Simulation summary

formula	space group	case	functional	remark	result
molybdenum mononitride	Pnma	Zr diffusion by exchange with a vacancy, on Mo's site, paired with a vacancy of Mo, axes b < c < a	RPBE on r2SCAN geometries	not checked against measurements; the perfect host can distort, which makes this less sure; a structure wasn't relaxed in its final electronic state	solute–vacancy binding energy (positive = attractive) 0.54 eV
bare rutile TiO2(110)	-	ordered monolayer of the thiol C11H22S (R-SH → RS* + H*, R = undec-10-enyl, H* on a surface anion), 3.49 molecules per nm², 2 per cell	BEEF-vdW on rev-vdW-DF2 geometries	this kind of calculation missed its lab check; sensitive to the slab's thickness; such changes were mostly too negative; protons moved, so the layer isn't quite the equation's product	vacuum level shift ΔE$_{vac}$ on coating, excluding band bending -0.96 eV
fluorinated α-Al$_2$O$_3$(0001) with 10.2 F/nm²	-	ligand transfer F* + SiBr4 → Br* + SiFBr3, which hands Br to a top Al atom (originally bonded to 2 O and 2 F), 1.37 nm² cell	rev-vdW-DF2//r2SCAN+rVV10	r2SCAN+rVV10 missed its lab check on barriers; the starting site has a lower form	energy barrier from the adsorbed state 0.55 eV; apparent activation barrier relative to the separated reactants 0.29 eV; activation energy of the reverse reaction, measured from the adsorbed products 0.95 eV; overall barrier height with desorption, max(E$_j$ − E$_i$) for state j after state i 0.55 eV
the aqueous cleavage of the Si-N bond of Si(OSiH3)3-NHSiH3 (a cluster model of silicon oxynitride) by H2PO4⁻	-	3 further explicit waters, etchant at 1 mol/L, associative path	ωB97M-V/SMD//B3LYP-D4	this method missed its lab check	Gibbs energy ΔG of the post-reactive complex relative to the reactants at infinite separation (25 °C) -6.3 kJ mol⁻¹
amorphous Hf2Si2O5N2	-	one N2 molecule, at one cell's bottleneck, in a ring of 3 Hf, 1 Si, 3 N and 1 O atoms, centred 2.15 Å from the nearest atom of the undisturbed glass, closest contact N to N 2.34 Å, at the transition state	r2SCAN+rVV10	a learned potential made the glass; for the intact gas, which may also react with the glass; the gas is partly an ion, which semilocal DFT favours	guest harm. vib. freq. (highest, glass fixed) 2130 cm-1; harmonic wavenumber ν̃ of the 2nd highest guest mode in a rigid glass matrix 370 cm-1; guest harm. vib. freq. (3rd highest, glass fixed) 350 cm-1; 4th highest guest harmonic frequency in the frozen-host approximation 300 cm-1; 5th highest guest harmonic frequency in the frozen-host approximation 240 cm-1
Si–C cleavage reaction of Si(OH)$_3$-CH$_2$Si(OH)$_3$ (a cluster modeling SiC or SiCO) with HF in water	-	3 further explicit waters, etchant at 1 mol/L, associative path	ωB97M-V/C-PCM//B3LYP-D4	this method missed its lab check	overall free-energy barrier ΔG‡ (25 °C, largest climb from the reactants or any earlier minimum) 149.6 kJ mol⁻¹; per-bond log10 TST rate (rate in s⁻¹) for 1 M etchant at T = 25 °C -13.4
clean h-La$_2$O$_3$(0001) surface	-	C atom (in C4F3; bonded to 2 C, and to La of the surface) of reacted hexafluorobutadiene (split into 3 × F (on La) and C4F3 (on La and O)), coverage 0.83 per nm²	r2SCAN on r2SCAN+rVV10 geometries	other products may be lower; a little less sure, as it converged slowly	Bader atomic charge q(C) in the core-hole final state, hole charge counted -1.29 e; extra electrons in the adsorbate's Bader volumes with the core hole relative to the ground state (overestimate of charge transfer) 0.36
In-Ga-Zn oxide (amorphous, 4:1:1 metal atomic ratio)	-	O atom (bonded to 3 In and 1 Zn; 2.62 Å from the defect) at an O vacancy (charge +2; the missing O was bonded to 3 In; nearest metals In at 2.3 Å, In at 2.5 Å, In at 2.8 Å, In at 3.0 Å and In at 3.1 Å)	r2SCAN	such values missed their lab check; a learned potential made the glass	¹⁷O C_Q -3.55 MHz; η (EFG) 0.71
F/Si(100)-(2×1) (two F per dimer, one on each atom)	-	one impact of a neutral 50 eV Ar atom, incident along the normal, on a line that passes 1.28 Å from F 1.5 Å above the top and 1.26 Å from Si at the top, slab at 0 K, depths below the host's highest atom, negative above it	r2SCAN molecular dynamics	one trajectory, not a mean	depth of the projectile at t = 0.8 fs -4.49 Å; depth of the projectile at t = 5 fs -3.84 Å; depth of the projectile at t = 9.2 fs -3.19 Å; depth of the projectile at t = 13.5 fs -2.54 Å; depth of the projectile at t = 18.1 fs -1.90 Å; depth of the projectile at t = 22.9 fs -1.28 Å
(01$\bar{1}$2) surface of α-AlF$_3$ at its pentacoordinate site	-	ligand transfer F* + GeCl4 → Cl* + GeFCl3, which hands Cl to a top Al atom (originally bonded to 5 F), 1.92 nm² cell	rev-vdW-DF2//r2SCAN+rVV10	not checked against measurements; the ligand ends on another atom	energy change from the most tightly bound state found to the separated products 1.22 eV
Ru-for-Co substitution at the coincidence-site-lattice interface of CoSi$_2$(111) (Si-terminated) and TaN(0001) (WC-type, N-terminated)	-	most stable site, one solute atom per 0.86 nm², matched at 7:12 surface cells, rotated by 10.9°, TaN strained by -2.2% and -2.2%	r2SCAN	an idealized interface, with no sites tried inside the TaN; a lower structure may exist; the clean interface may be only metastable	distance between the ruthenium solute and its closest nitrogen neighbor 2.21 Å; distance between the ruthenium solute and its closest silicon neighbor 2.34 Å; Bader partial charge of the Ru impurity atom -0.70 e; V$_{Voronoi}$ of the Ru solute 11.7 Å³
cubic indium oxide	-	Zn$_{\mathrm{In}}$-Sn$_{\mathrm{In}}$ complex, in its lowest form at each charge	HSE06	not checked against measurements	relaxation volume ΔV$_{rel}$ of the 0 charge state -5.9 Å³; lower bound over defect orientations of the formation energy change per unit tensile biaxial strain in the (001) plane, defect charge 0 62 meV/%; biaxial strain coefficient of the defect formation energy ((001) plane, tensile positive), highest value over all orientations, charge state 0 67 meV/%; lowest slope of formation energy vs. tensile strain among defect orientations, uniaxial stress along [110], charge 0 6 meV/%; strain sensitivity of the defect formation energy under [110] uniaxial tensile stress, signed maximum over orientations (q = 0) 39 meV/%